Relaxed structures from a DFT study of these cases:
- atomic F on the Ni-terminated δ-Ni2Si(100) surface; axes b < a < c, 1.9 F atoms/nm²
- subsurface interstitial F under the Ni-terminated δ-Ni2Si(100) surface; axes b < a < c, 1.9 F atoms/nm²
- inward diffusion of F at the Ni-terminated δ-Ni2Si(100) surface; axes b < a < c, 1.9 F atoms/nm²
- outward diffusion of F at the Ni-terminated δ-Ni2Si(100) surface; axes b < a < c, 1.9 F atoms/nm²
- the transition state for diffusion of F into the Ni-terminated δ-Ni2Si(100) surface; axes b < a < c, 1.9 F atoms/nm²

They can include metastable forms, forms that only their symmetry keeps from distorting, and reference structures, such as a clean host or a free molecule. Many lattices were held, and may come from another functional. Learned potentials proposed many of the starting structures, and made any amorphous part.

A slab (1 F, 40 Ni and 20 Si atoms), relaxed in rev-vdW-DF2 with the first 24 atoms held:
61
Lattice="7.9554 0 0 -3.4654 6.5672 0 0 0 25.6" pbc="T T F"
Ni 0.833 1.489 5.5
Ni -0.9 4.773 5.5
Ni 3.056 2.662 6.145
Ni 1.323 5.945 6.145
Si 6.811 0.446 6.372
Si 5.078 3.729 6.372
Si 2.833 0.446 6.732
Si 1.101 3.729 6.732
Ni -0.922 2.662 6.958
Ni -2.655 5.945 6.958
Ni 4.811 1.489 7.603
Ni 3.078 4.773 7.603
Ni 1.412 1.794 8.006
Ni -0.321 5.078 8.006
Ni 7.145 0.622 8.652
Ni 5.412 3.905 8.652
Si 3.39 2.838 8.878
Si 1.657 6.122 8.878
Si -0.588 2.838 9.238
Si -2.321 6.122 9.238
Ni 3.167 0.622 9.464
Ni 1.434 3.905 9.464
Ni 5.39 1.794 10.109
Ni 3.657 5.078 10.109
Ni 0.822 1.481 10.529
Ni -0.913 4.768 10.529
Ni 3.05 2.661 11.14
Ni 1.319 5.943 11.14
Si 6.811 0.444 11.395
Si 5.076 3.731 11.394
Si 1.093 3.727 11.749
Si 2.826 0.444 11.753
Ni -0.919 2.664 12.012
Ni -2.647 5.95 12.028
Ni 4.795 1.483 12.578
Ni 3.065 4.767 12.584
Ni 1.39 1.795 13.028
Ni -0.334 5.063 13.028
Ni 7.144 0.621 13.654
Ni 5.41 3.908 13.654
Si 3.386 2.845 13.9
Si 1.659 6.117 13.899
Si -0.635 2.815 14.319
Ni 3.133 0.605 14.432
Si -2.361 6.102 14.35
Ni 1.395 3.886 14.476
Ni 5.307 1.754 15.033
Ni 3.61 5.055 15.044
Ni 0.905 1.544 15.574
Ni -0.814 4.805 15.574
Ni 2.999 2.668 16.134
Ni 1.295 5.899 16.133
Ni -0.99 2.629 16.641
Ni -2.657 5.946 16.728
Si 2.838 0.45 16.772
Si 6.734 0.407 16.778
Si 5 3.691 16.778
Si 1.077 3.72 16.947
Ni 4.777 1.473 17.41
Ni 3.119 4.796 17.394
F 0.778 3.568 18.579

A slab (1 F, 40 Ni and 20 Si atoms), relaxed in rev-vdW-DF2 with the first 24 atoms held:
61
Lattice="7.9554 0 0 -3.4654 6.5672 0 0 0 25.6" pbc="T T F"
Ni 0.833 1.489 5.5
Ni -0.9 4.773 5.5
Ni 3.056 2.662 6.145
Ni 1.323 5.945 6.145
Si 6.811 0.446 6.372
Si 5.078 3.729 6.372
Si 2.833 0.446 6.732
Si 1.101 3.729 6.732
Ni -0.922 2.662 6.958
Ni -2.655 5.945 6.958
Ni 4.811 1.489 7.603
Ni 3.078 4.773 7.603
Ni 1.412 1.794 8.006
Ni -0.321 5.078 8.006
Ni 7.145 0.622 8.652
Ni 5.412 3.905 8.652
Si 3.39 2.838 8.878
Si 1.657 6.122 8.878
Si -0.588 2.838 9.238
Si -2.321 6.122 9.238
Ni 3.167 0.622 9.464
Ni 1.434 3.905 9.464
Ni 5.39 1.794 10.109
Ni 3.657 5.078 10.109
Ni 0.818 1.483 10.529
Ni -0.913 4.764 10.529
Ni 3.05 2.658 11.139
Ni 1.316 5.944 11.139
Si 6.807 0.446 11.396
Si 5.076 3.727 11.397
Si 2.824 0.442 11.749
Si 1.091 3.726 11.752
Ni -0.917 2.665 12.028
Ni -2.654 5.947 12.013
Ni 4.794 1.482 12.583
Ni 3.06 4.764 12.577
Ni 1.395 1.778 13.028
Ni -0.346 5.076 13.028
Ni 7.139 0.623 13.654
Ni 5.408 3.903 13.655
Si 3.388 2.831 13.901
Si 1.649 6.127 13.9
Si -2.372 6.096 14.321
Si -0.633 2.816 14.35
Ni 1.395 3.887 14.435
Ni 3.123 0.6 14.48
Ni 5.338 1.769 15.043
Ni 3.571 5.035 15.032
Ni 0.91 1.517 15.575
Ni -0.835 4.824 15.576
Ni 3.018 2.612 16.134
Ni 1.259 5.946 16.134
Ni -2.73 5.909 16.646
Ni -0.931 2.659 16.729
Si 6.726 0.404 16.775
Si 1.097 3.73 16.774
Si 4.994 3.687 16.773
Si 2.806 0.433 16.948
Ni 4.844 1.509 17.393
Ni 3.037 4.753 17.41
F 2.487 0.265 18.575

A slab (1 F, 40 Ni and 20 Si atoms), relaxed in rev-vdW-DF2 with the first 24 atoms held:
61
Lattice="7.9554 0 0 -3.4654 6.5672 0 0 0 25.6" pbc="T T F"
Ni 0.833 1.489 5.5
Ni -0.9 4.773 5.5
Ni 3.056 2.662 6.145
Ni 1.323 5.945 6.145
Si 6.811 0.446 6.372
Si 5.078 3.729 6.372
Si 2.833 0.446 6.732
Si 1.101 3.729 6.732
Ni -0.922 2.662 6.958
Ni -2.655 5.945 6.958
Ni 4.811 1.489 7.603
Ni 3.078 4.773 7.603
Ni 1.412 1.794 8.006
Ni -0.321 5.078 8.006
Ni 7.145 0.622 8.652
Ni 5.412 3.905 8.652
Si 3.39 2.838 8.878
Si 1.657 6.122 8.878
Si -0.588 2.838 9.238
Si -2.321 6.122 9.238
Ni 3.167 0.622 9.464
Ni 1.434 3.905 9.464
Ni 5.39 1.794 10.109
Ni 3.657 5.078 10.109
Ni 0.817 1.48 10.531
Ni -0.914 4.765 10.529
Ni 1.315 5.941 11.121
Ni 3.053 2.66 11.152
Si 6.808 0.444 11.404
Si 5.076 3.728 11.39
Si 2.828 0.435 11.752
Si 1.088 3.73 11.752
Ni -0.919 2.666 12.029
Ni -2.649 5.946 12.029
Ni 4.809 1.445 12.581
Ni 3.04 4.796 12.58
Ni 1.388 1.782 13.017
Ni -0.333 5.071 13.033
Ni 5.42 3.909 13.64
Ni 7.14 0.619 13.671
Si 3.381 2.833 13.831
Si 1.686 6.137 14.005
Ni 3.136 0.58 14.447
Si -0.647 2.8 14.356
Ni 1.382 3.903 14.447
Si -2.385 6.094 14.355
Ni 5.281 1.808 15.034
Ni 3.607 4.98 15.034
Ni 0.936 1.543 15.511
Ni -0.892 4.777 15.629
Ni 3.019 2.642 16.045
Ni 1.32 5.944 16.24
Ni -0.948 2.484 16.721
Si 5.067 3.723 16.699
Ni -2.817 6.024 16.721
Si 2.767 0.431 16.768
Si 1.051 3.683 16.768
Ni 4.707 1.541 17.394
Ni 3.062 4.657 17.394
Si 6.67 0.371 17.667
F 6.848 0.463 19.312

A slab (1 F, 40 Ni and 20 Si atoms), relaxed in rev-vdW-DF2 with the first 24 atoms held:
61
Lattice="7.9554 0 0 -3.4654 6.5672 0 0 0 25.6" pbc="T T F"
Ni 0.833 1.489 5.5
Ni -0.9 4.773 5.5
Ni 3.056 2.662 6.145
Ni 1.323 5.945 6.145
Si 6.811 0.446 6.372
Si 5.078 3.729 6.372
Si 2.833 0.446 6.732
Si 1.101 3.729 6.732
Ni -0.922 2.662 6.958
Ni -2.655 5.945 6.958
Ni 4.811 1.489 7.603
Ni 3.078 4.773 7.603
Ni 1.412 1.794 8.006
Ni -0.321 5.078 8.006
Ni 7.145 0.622 8.652
Ni 5.412 3.905 8.652
Si 3.39 2.838 8.878
Si 1.657 6.122 8.878
Si -0.588 2.838 9.238
Si -2.321 6.122 9.238
Ni 3.167 0.622 9.464
Ni 1.434 3.905 9.464
Ni 5.39 1.794 10.109
Ni 3.657 5.078 10.109
Ni 0.832 1.489 10.515
Ni -0.892 4.777 10.526
Ni 1.323 5.944 11.119
Ni 3.068 2.667 11.173
Si 6.825 0.452 11.379
Si 5.092 3.736 11.354
Si 2.844 0.441 11.754
Si 1.104 3.738 11.754
Ni -0.906 2.677 12.006
Ni -2.632 5.947 12.007
Ni 4.841 1.434 12.607
Ni 3.05 4.826 12.606
Ni 1.358 1.764 12.975
Ni -0.336 5.068 13.051
Ni 7.14 0.617 13.611
Ni 5.465 3.931 13.574
Si 3.383 2.834 13.792
Si 1.611 6.096 13.973
Ni 3.114 0.616 14.394
Si -0.651 2.803 14.383
Ni 1.4 3.862 14.393
Si -2.383 6.086 14.383
Ni 5.221 2.011 15.053
Ni 3.742 4.814 15.053
Ni 0.939 1.543 15.478
Ni -0.81 4.817 15.703
F 2.301 6.459 15.699
Ni 3.006 2.634 16.054
Si 2.778 0.461 16.761
Ni -0.942 2.432 16.792
Si 1.084 3.671 16.76
Si 5.119 3.748 16.761
Ni -2.854 6.055 16.792
Si 6.372 0.212 17.526
Ni 4.636 1.655 17.58
Ni 3.118 4.532 17.58
Ni 0.799 5.667 17.781

A slab (1 F, 40 Ni and 20 Si atoms), relaxed in rev-vdW-DF2 with the first 24 atoms held:
61
Lattice="7.9554 0 0 -3.4654 6.5672 0 0 0 25.6" pbc="T T F"
Ni 0.833 1.489 5.5
Ni -0.9 4.773 5.5
Ni 3.056 2.662 6.145
Ni 1.323 5.945 6.145
Si 6.811 0.446 6.372
Si 5.078 3.729 6.372
Si 2.833 0.446 6.732
Si 1.101 3.729 6.732
Ni -0.922 2.662 6.958
Ni -2.655 5.945 6.958
Ni 4.811 1.489 7.603
Ni 3.078 4.773 7.603
Ni 1.412 1.794 8.006
Ni -0.321 5.078 8.006
Ni 7.145 0.622 8.652
Ni 5.412 3.905 8.652
Si 3.39 2.838 8.878
Si 1.657 6.122 8.878
Si -0.588 2.838 9.238
Si -2.321 6.122 9.238
Ni 3.167 0.622 9.464
Ni 1.434 3.905 9.464
Ni 5.39 1.794 10.109
Ni 3.657 5.078 10.109
Ni 0.843 1.494 10.516
Ni -0.885 4.781 10.528
Ni 3.059 2.663 11.148
Ni 1.334 5.951 11.158
Si 6.832 0.457 11.343
Si 5.098 3.739 11.343
Si 2.842 0.443 11.757
Si 1.103 3.737 11.756
Ni -0.902 2.676 11.999
Ni -2.631 5.955 12
Ni 4.811 1.492 12.596
Ni 3.08 4.772 12.594
Ni 1.383 1.779 13.011
Ni -0.344 5.064 13.063
Ni 7.184 0.642 13.56
Ni 5.37 3.883 13.566
Si 3.305 2.795 13.821
Si 1.657 6.121 13.892
Si -0.645 2.833 14.351
Si -2.357 6.074 14.354
Ni 3.146 0.612 14.491
Ni 1.413 3.892 14.492
Ni 5.494 1.533 15.073
Ni 3.502 5.302 15.071
Ni 0.822 1.482 15.546
Ni -0.802 4.822 15.623
F 4.739 3.53 15.752
Ni 2.903 2.582 16.206
Ni 1.292 5.927 16.182
Si 2.812 0.407 16.832
Si 1.057 3.733 16.835
Si 6.704 0.387 16.898
Ni -0.929 2.632 16.886
Ni -2.683 5.95 16.881
Si 5.116 3.746 17.539
Ni 4.759 1.448 17.565
Ni 3.02 4.748 17.559

A slab (1 F, 40 Ni and 20 Si atoms), relaxed in rev-vdW-DF2 with the first 24 atoms held:
61
Lattice="7.9554 0 0 -3.4654 6.5672 0 0 0 25.6" pbc="T T F"
Ni 0.833 1.489 5.5
Ni -0.9 4.773 5.5
Ni 3.056 2.662 6.145
Ni 1.323 5.945 6.145
Si 6.811 0.446 6.372
Si 5.078 3.729 6.372
Si 2.833 0.446 6.732
Si 1.101 3.729 6.732
Ni -0.922 2.662 6.958
Ni -2.655 5.945 6.958
Ni 4.811 1.489 7.603
Ni 3.078 4.773 7.603
Ni 1.412 1.794 8.006
Ni -0.321 5.078 8.006
Ni 7.145 0.622 8.652
Ni 5.412 3.905 8.652
Si 3.39 2.838 8.878
Si 1.657 6.122 8.878
Si -0.588 2.838 9.238
Si -2.321 6.122 9.238
Ni 3.167 0.622 9.464
Ni 1.434 3.905 9.464
Ni 5.39 1.794 10.109
Ni 3.657 5.078 10.109
Ni 0.836 1.491 10.539
Ni -0.866 4.778 10.539
Ni 3.066 2.682 11.134
Ni 1.335 5.962 11.149
Si 5.107 3.725 11.273
Si 6.809 0.455 11.412
Si 2.834 0.466 11.736
Si 1.102 3.758 11.75
Ni -0.874 2.663 12.022
Ni -2.647 5.944 11.965
Ni 4.781 1.482 12.614
Ni 3.064 4.766 12.617
Ni 1.49 1.879 13.064
Ni -0.306 5.139 13.108
Ni 5.416 3.848 13.434
Ni 7.211 0.672 13.663
Si 3.446 2.899 14.041
Si 1.674 6.178 13.952
Si -2.208 6.295 14.147
Si -0.602 2.877 14.406
Ni 3.206 0.681 14.611
Ni 1.411 3.904 14.556
Ni 5.431 1.81 15.096
Ni 3.392 5.225 15.097
F -2.538 4.937 15.287
Ni 0.942 1.469 15.704
Ni -0.545 4.918 15.897
Ni 1.439 6.069 16.244
Ni 3.211 2.772 16.3
Si 6.966 0.476 16.845
Si 2.931 0.562 16.928
Ni -0.881 2.759 16.856
Si 1.23 3.787 16.896
Ni 4.964 1.527 17.533
Ni -2.464 6.041 17.464
Si 5.093 3.744 17.586
Ni 3.163 4.889 17.571

A slab (1 F, 40 Ni and 20 Si atoms), relaxed in rev-vdW-DF2 with the first 24 atoms held:
61
Lattice="7.9554 0 0 -3.4654 6.5672 0 0 0 25.6" pbc="T T F"
Ni 0.833 1.489 5.5
Ni -0.9 4.773 5.5
Ni 3.056 2.662 6.145
Ni 1.323 5.945 6.145
Si 6.811 0.446 6.372
Si 5.078 3.729 6.372
Si 2.833 0.446 6.732
Si 1.101 3.729 6.732
Ni -0.922 2.662 6.958
Ni -2.655 5.945 6.958
Ni 4.811 1.489 7.603
Ni 3.078 4.773 7.603
Ni 1.412 1.794 8.006
Ni -0.321 5.078 8.006
Ni 7.145 0.622 8.652
Ni 5.412 3.905 8.652
Si 3.39 2.838 8.878
Si 1.657 6.122 8.878
Si -0.588 2.838 9.238
Si -2.321 6.122 9.238
Ni 3.167 0.622 9.464
Ni 1.434 3.905 9.464
Ni 5.39 1.794 10.109
Ni 3.657 5.078 10.109
Ni 0.824 1.491 10.539
Ni -0.844 4.809 10.482
Ni 3.026 2.661 11.099
Ni 1.356 5.981 11.192
Si 6.853 0.454 11.294
Si 5.04 3.715 11.365
Si 2.806 0.449 11.741
Si 1.1 3.74 11.758
Ni -0.935 2.804 11.96
Ni -2.588 5.88 11.971
Ni 4.657 1.514 12.626
Ni 3.027 4.709 12.622
F 7.108 0.792 13.029
Ni -0.344 5.087 13.048
Ni 1.451 1.817 13.054
Ni 5.426 3.938 13.59
Si 3.312 2.827 13.946
Si 1.638 6.134 13.943
Si -2.432 6.102 14.415
Ni 3.121 0.572 14.532
Si -0.702 2.852 14.478
Ni 1.349 3.934 14.513
Ni 6.874 0.52 15.204
Ni 5.111 2.101 15.174
Ni 3.724 4.74 15.157
Ni 0.999 1.617 15.567
Ni -0.894 4.831 15.699
Ni 1.33 5.987 16.209
Ni 2.971 2.659 16.257
Ni -0.947 2.548 16.833
Si 1.023 3.767 16.846
Ni -2.802 6.06 16.811
Si 2.786 0.428 16.856
Si 5.071 3.77 16.961
Si 6.602 0.375 17.478
Ni 4.697 1.552 17.565
Ni 3.033 4.708 17.56

A slab (1 F, 40 Ni and 20 Si atoms), relaxed in rev-vdW-DF2 with the first 24 atoms held:
61
Lattice="7.9554 0 0 -3.4654 6.5672 0 0 0 25.6" pbc="T T F"
Ni 0.833 1.489 5.5
Ni -0.9 4.773 5.5
Ni 3.056 2.662 6.145
Ni 1.323 5.945 6.145
Si 6.811 0.446 6.372
Si 5.078 3.729 6.372
Si 2.833 0.446 6.732
Si 1.101 3.729 6.732
Ni -0.922 2.662 6.958
Ni -2.655 5.945 6.958
Ni 4.811 1.489 7.603
Ni 3.078 4.773 7.603
Ni 1.412 1.794 8.006
Ni -0.321 5.078 8.006
Ni 7.145 0.622 8.652
Ni 5.412 3.905 8.652
Si 3.39 2.838 8.878
Si 1.657 6.122 8.878
Si -0.588 2.838 9.238
Si -2.321 6.122 9.238
Ni 3.167 0.622 9.464
Ni 1.434 3.905 9.464
Ni 5.39 1.794 10.109
Ni 3.657 5.078 10.109
Ni 0.935 1.474 10.502
Ni -0.861 4.824 10.54
Ni 1.367 5.967 11.131
Ni 3.096 2.719 11.159
Si 5.111 3.782 11.34
Si 6.855 0.408 11.394
Si 2.851 0.509 11.728
Ni -0.839 2.601 11.707
Si 1.141 3.782 11.811
Ni -2.586 5.972 12.08
Ni 4.783 1.504 12.615
Ni 3.153 4.764 12.643
Ni 1.461 1.866 13.072
Ni -0.18 5.317 13.066
F -1.506 3.588 13.442
Ni 7.293 0.686 13.607
Si 1.727 6.171 13.939
Si 3.595 2.946 14.035
Si -2.285 6.067 14.446
Ni 1.494 3.9 14.519
Ni 3.19 0.725 14.588
Si -0.521 2.752 14.644
Ni 5.573 1.463 15.214
Ni 3.524 5.371 15.156
Ni 5.285 3.824 15.401
Ni -0.57 4.931 15.702
Ni 1.017 1.499 15.773
Ni 3.208 2.722 16.282
Ni 1.415 5.961 16.278
Si 2.921 0.494 16.912
Ni -0.924 2.783 16.928
Si 1.206 3.719 16.873
Ni -2.537 5.827 16.884
Si 6.955 0.49 17
Ni 4.92 1.433 17.621
Ni 3.109 4.857 17.603
Si 5.001 3.674 17.654

A slab (1 F, 40 Ni and 20 Si atoms), relaxed in rev-vdW-DF2 with the first 24 atoms held:
61
Lattice="7.9554 0 0 -3.4654 6.5672 0 0 0 25.6" pbc="T T F"
Ni 0.833 1.489 5.5
Ni -0.9 4.773 5.5
Ni 3.056 2.662 6.145
Ni 1.323 5.945 6.145
Si 6.811 0.446 6.372
Si 5.078 3.729 6.372
Si 2.833 0.446 6.732
Si 1.101 3.729 6.732
Ni -0.922 2.662 6.958
Ni -2.655 5.945 6.958
Ni 4.811 1.489 7.603
Ni 3.078 4.773 7.603
Ni 1.412 1.794 8.006
Ni -0.321 5.078 8.006
Ni 7.145 0.622 8.652
Ni 5.412 3.905 8.652
Si 3.39 2.838 8.878
Si 1.657 6.122 8.878
Si -0.588 2.838 9.238
Si -2.321 6.122 9.238
Ni 3.167 0.622 9.464
Ni 1.434 3.905 9.464
Ni 5.39 1.794 10.109
Ni 3.657 5.078 10.109
Ni 0.783 1.459 10.564
Ni -0.971 4.735 10.575
Ni 3.017 2.651 11.078
Ni 1.269 5.96 11.111
Si 6.784 0.44 11.453
Si 5 3.673 11.533
Si 0.991 3.718 11.642
Si 2.832 0.443 11.818
Ni -0.948 2.651 12.121
Ni -2.637 5.886 12.073
Ni 3.023 4.955 12.539
Ni 4.776 1.447 12.705
Ni 1.24 1.543 13.066
Ni -0.223 5.035 13.143
F 2.49 3.103 13.526
Ni 7.108 0.567 13.709
Ni 5.456 3.921 13.78
Si 1.657 6.046 14.141
Si -0.601 2.82 14.436
Si -2.373 6.12 14.439
Ni 3.151 0.601 14.677
Si 3.753 2.855 14.713
Ni 1.265 3.923 15.089
Ni 5.537 1.607 15.222
Ni 3.626 5.121 15.259
Ni -0.92 4.879 15.723
Ni 0.75 1.451 15.754
Ni 1.259 6.007 16.395
Ni 2.762 2.673 16.674
Ni -1.031 2.777 16.923
Si 2.758 0.431 17.019
Ni -2.715 5.911 17.007
Si 6.739 0.492 17.071
Si 4.859 3.716 17.282
Si 0.9 3.928 17.322
Ni 4.742 1.512 17.631
Ni 2.959 4.89 17.728

A slab (1 F, 40 Ni and 20 Si atoms), relaxed in rev-vdW-DF2 with the first 24 atoms held:
61
Lattice="7.9554 0 0 -3.4654 6.5672 0 0 0 25.6" pbc="T T F"
Ni 0.833 1.489 5.5
Ni -0.9 4.773 5.5
Ni 3.056 2.662 6.145
Ni 1.323 5.945 6.145
Si 6.811 0.446 6.372
Si 5.078 3.729 6.372
Si 2.833 0.446 6.732
Si 1.101 3.729 6.732
Ni -0.922 2.662 6.958
Ni -2.655 5.945 6.958
Ni 4.811 1.489 7.603
Ni 3.078 4.773 7.603
Ni 1.412 1.794 8.006
Ni -0.321 5.078 8.006
Ni 7.145 0.622 8.652
Ni 5.412 3.905 8.652
Si 3.39 2.838 8.878
Si 1.657 6.122 8.878
Si -0.588 2.838 9.238
Si -2.321 6.122 9.238
Ni 3.167 0.622 9.464
Ni 1.434 3.905 9.464
Ni 5.39 1.794 10.109
Ni 3.657 5.078 10.109
Ni 0.835 1.49 10.51
Ni -0.862 4.794 10.523
Ni 3.029 2.645 11.128
Ni 1.363 5.964 11.136
Si 5.083 3.732 11.316
Si 6.822 0.452 11.423
Si 2.917 0.446 11.83
Si 1.149 3.794 11.828
Ni -0.873 2.695 11.964
Ni -2.602 5.968 11.966
Ni 4.829 1.576 12.56
Ni 3.164 4.729 12.558
Ni 1.387 1.779 13.004
Ni -0.305 5.084 13.053
Ni 5.467 3.932 13.499
Ni 7.219 0.675 13.632
Si 3.374 2.825 13.895
Si -0.67 2.815 14.336
Si -2.393 6.07 14.33
F 2.086 6.306 14.287
Ni 3.008 0.667 14.611
Ni 1.384 3.743 14.614
Ni 5.202 2.134 15.114
Ni 3.849 4.714 15.124
Ni -0.861 4.797 15.487
Ni 0.708 1.42 15.659
Si 1.148 5.864 15.692
Ni 2.935 2.595 16.273
Ni -1.129 2.747 16.876
Ni -2.702 5.723 16.884
Si 2.525 0.521 16.968
Si 0.991 3.433 16.963
Si 4.762 3.557 17.018
Si 7.044 0.568 17.165
Ni 4.807 1.002 17.234
Ni 2.671 5.044 17.228
Ni 0.149 5.325 17.766

A slab (1 F, 40 Ni and 20 Si atoms), relaxed in rev-vdW-DF2 with the first 24 atoms held:
61
Lattice="7.9554 0 0 -3.4654 6.5672 0 0 0 25.6" pbc="T T F"
Ni 0.833 1.489 5.5
Ni -0.9 4.773 5.5
Ni 3.056 2.662 6.145
Ni 1.323 5.945 6.145
Si 6.811 0.446 6.372
Si 5.078 3.729 6.372
Si 2.833 0.446 6.732
Si 1.101 3.729 6.732
Ni -0.922 2.662 6.958
Ni -2.655 5.945 6.958
Ni 4.811 1.489 7.603
Ni 3.078 4.773 7.603
Ni 1.412 1.794 8.006
Ni -0.321 5.078 8.006
Ni 7.145 0.622 8.652
Ni 5.412 3.905 8.652
Si 3.39 2.838 8.878
Si 1.657 6.122 8.878
Si -0.588 2.838 9.238
Si -2.321 6.122 9.238
Ni 3.167 0.622 9.464
Ni 1.434 3.905 9.464
Ni 5.39 1.794 10.109
Ni 3.657 5.078 10.109
Ni 0.862 1.505 10.495
Ni -0.893 4.776 10.515
Ni 3.076 2.672 11.135
Ni 1.326 5.946 11.152
Si 6.826 0.454 11.296
Si 5.065 3.722 11.48
Si 2.89 0.501 11.818
Si 1.179 3.743 11.819
Ni -0.888 2.698 11.951
Ni -2.605 5.953 11.951
Ni 4.858 1.538 12.591
Ni 3.147 4.783 12.592
Ni 1.361 1.767 12.973
Ni -0.341 5.067 13.003
Ni 7.221 0.662 13.461
Ni 5.41 3.904 13.754
Si 1.688 6.137 13.813
Si -0.546 2.797 14.289
Si -2.33 6.18 14.288
Ni 3.179 0.596 14.397
Ni 1.42 3.929 14.397
F 2.938 2.6 14.892
Ni 5.65 1.537 15.058
Ni 3.592 5.439 15.058
Ni -0.882 4.782 15.478
Si 4.34 3.34 15.723
Ni 0.467 1.296 15.892
Ni 1.184 5.872 16.043
Si 2.577 0.199 16.768
Si 0.752 3.657 16.768
Si 6.591 0.33 16.901
Ni -1.448 2.88 16.964
Ni -2.772 5.389 16.964
Ni 4.519 1.402 17.237
Ni 2.841 4.58 17.237
Ni 2.247 2.235 17.686
Si 4.469 3.407 18.197

A slab (1 F, 40 Ni and 20 Si atoms), relaxed in rev-vdW-DF2 with the first 24 atoms held:
61
Lattice="7.9554 0 0 -3.4654 6.5672 0 0 0 25.6" pbc="T T F"
Ni 0.833 1.489 5.5
Ni -0.9 4.773 5.5
Ni 3.056 2.662 6.145
Ni 1.323 5.945 6.145
Si 6.811 0.446 6.372
Si 5.078 3.729 6.372
Si 2.833 0.446 6.732
Si 1.101 3.729 6.732
Ni -0.922 2.662 6.958
Ni -2.655 5.945 6.958
Ni 4.811 1.489 7.603
Ni 3.078 4.773 7.603
Ni 1.412 1.794 8.006
Ni -0.321 5.078 8.006
Ni 7.145 0.622 8.652
Ni 5.412 3.905 8.652
Si 3.39 2.838 8.878
Si 1.657 6.122 8.878
Si -0.588 2.838 9.238
Si -2.321 6.122 9.238
Ni 3.167 0.622 9.464
Ni 1.434 3.905 9.464
Ni 5.39 1.794 10.109
Ni 3.657 5.078 10.109
Ni 0.843 1.496 10.526
Ni -0.899 4.772 10.516
Ni 3.056 2.662 11.118
Ni 1.339 5.953 11.176
Si 6.829 0.456 11.348
Si 5.094 3.737 11.379
Si 2.838 0.456 11.755
Si 1.112 3.727 11.757
Ni -0.898 2.667 12.008
Ni -2.639 5.962 12.004
Ni 4.783 1.546 12.605
Ni 3.111 4.714 12.608
Ni 1.395 1.783 13.048
Ni -0.382 5.048 12.974
Ni 7.195 0.649 13.569
Ni 5.401 3.9 13.614
Si 1.644 6.114 13.786
Si 3.338 2.807 13.979
Ni 3.129 0.576 14.396
Si -0.659 2.8 14.386
Ni 1.374 3.897 14.391
Si -2.389 6.087 14.38
Ni 5.469 1.521 15.052
Ni 3.48 5.302 15.052
Ni -0.803 4.825 15.478
Ni 0.92 1.535 15.696
F 4.019 3.182 15.697
Ni 1.264 5.913 16.053
Si 2.808 0.388 16.758
Si 6.84 0.462 16.763
Ni -1.131 2.769 16.79
Si 1.036 3.742 16.758
Ni -2.685 5.716 16.794
Si 4.632 3.496 17.528
Ni 4.837 1.25 17.573
Ni 2.891 4.936 17.58
Ni 2.519 2.381 17.78

A slab (1 F, 40 Ni and 20 Si atoms), relaxed in rev-vdW-DF2 with the first 24 atoms held:
61
Lattice="7.9554 0 0 -3.4654 6.5672 0 0 0 25.6" pbc="T T F"
Ni 0.833 1.489 5.5
Ni -0.9 4.773 5.5
Ni 3.056 2.662 6.145
Ni 1.323 5.945 6.145
Si 6.811 0.446 6.372
Si 5.078 3.729 6.372
Si 2.833 0.446 6.732
Si 1.101 3.729 6.732
Ni -0.922 2.662 6.958
Ni -2.655 5.945 6.958
Ni 4.811 1.489 7.603
Ni 3.078 4.773 7.603
Ni 1.412 1.794 8.006
Ni -0.321 5.078 8.006
Ni 7.145 0.622 8.652
Ni 5.412 3.905 8.652
Si 3.39 2.838 8.878
Si 1.657 6.122 8.878
Si -0.588 2.838 9.238
Si -2.321 6.122 9.238
Ni 3.167 0.622 9.464
Ni 1.434 3.905 9.464
Ni 5.39 1.794 10.109
Ni 3.657 5.078 10.109
Ni 0.848 1.497 10.528
Ni -0.888 4.779 10.516
Ni 1.327 5.947 11.147
Ni 3.068 2.668 11.158
Si 6.831 0.456 11.342
Si 5.101 3.741 11.341
Si 2.838 0.455 11.757
Si 1.11 3.727 11.757
Ni -0.898 2.67 11.999
Ni -2.632 5.961 11.999
Ni 4.815 1.488 12.597
Ni 3.08 4.776 12.593
Ni -0.347 5.063 13.011
Ni 1.389 1.782 13.063
Ni 7.105 0.6 13.565
Ni 5.452 3.931 13.557
Si 1.576 6.076 13.821
Si 3.39 2.841 13.891
Si -0.624 2.795 14.349
Si -2.38 6.121 14.356
Ni 3.15 0.611 14.489
Ni 1.413 3.895 14.491
Ni 5.233 2.038 15.075
Ni 3.754 4.827 15.07
Ni -0.911 4.768 15.545
Ni 0.928 1.544 15.623
F 6.451 0.289 15.751
Ni 3.022 2.649 16.182
Ni 1.171 5.865 16.205
Si 2.79 0.452 16.831
Si 1.079 3.693 16.834
Ni -0.951 2.677 16.89
Si 4.968 3.676 16.899
Ni -2.667 5.921 16.878
Si 6.848 0.47 17.538
Ni 4.746 1.471 17.567
Ni 3.025 4.742 17.558
